{"formula": "CaO2", "sg": "Pna21", "case": "(010) surface, 3.6 Å film", "xc": "N12-SX", "calculated energy gap [eV]": 4.8}
{"formula": "orthorhombic BrCr2ITe2", "sg": "Pmm2", "xc": "r2SCAN+rVV10", "calculated energy gap [eV]": 0.0}